DFT results

A two-dimensional (2D) nanosheet of Ga$_6$Te$_2$Se$_3$S was studied in DFT-LDA (remark: doubtful: it includes the strain energy of another functional's geometry), where its formation energy equals -0.4 eV/atom.
Within r2SCAN meta-GGA, bismuth at the zinc position in ZnLi$_3$ [Fm-3m] (1/8 substitution) is found to have a density of states within about 0.4 eV of the Fermi level of 0.371 states/eV per atom.
A (11-20)-oriented surface of AlGa$_2$P$_2$As [P3m1] (slab thickness = 3.9 Å) was studied in HSE06@PBE, where its calculated smallest direct gap equals 2.810 eV.
Carbon at the oxygen position (4-fold site) in Nb$_4$KO$_5$F [P4/mmm] (1/15 substitution) was studied in DFT (PBEsol), where its substitution energy equals 5.5 eV.
PbCaS$_2$ [R-3m] was studied in rSCAN, where its hole mass (harmonic mean over directions) equals 0.326 m_e.
Within PBEsol+D3(BJ), a (11-20)-oriented surface of MgSiAs$_2$ [P3m1] (slab thickness = 4.0 Å) (remark: doubtful: it includes the strain energy of another functional's geometry) is found to have a surface energy of 0.6 J/m2.
A neutral Se interstitial in MgZn3S2Se2 [P3m1] (32-atom cell) was studied in DFT (PBE), where its largest shift of a host atom equals 0.990 Å.
A (11-20)-oriented surface of SrSi$_2$ [P-3m1] (slab thickness = 9.9 Å) was studied in vdW-DF-cx (remark: doubtful: it includes the strain energy of another functional's geometry), where its surface energy equals 0.8 J/m2.
A (100)-oriented surface of Co$_2$CSe [Pmn2$_1$] (slab thickness = 7.0 Å) was studied in PW91 (remark: doubtful: it includes the strain energy of another functional's geometry), where its surface energy equals 0.6 J/m2.
PdNi$_2$CoGe$_2$Si$_2$ [Pm] was studied in RPBE, where its calculated band gap equals 0.0 eV.
Experimentally, CoSi (P213) has a = 4.447 Å (FeSi type (B20), X-ray diffraction). ε-CoSi was studied in DFT (PBEsol), where its lattice constant a equals 4.386 Å.
A (001) thin film of YbTe (thickness ≈ 12 Å, Cd substituted for the outermost Yb) was studied in DFT (PBEsol), where its work function equals 5.0 eV.